Computed values

| crystal | system | theory | harmonic vibrational wavenumber [cm-1] |
|---|---|---|---|
| c-boron nitride | H(i)-Mg(B) pair, charge -2, Cs symmetry, local vibrational mode: the 2nd highest of 3, a bend or wag of H across its bond to B | HSE06 at r2SCAN's lattice | 2147 |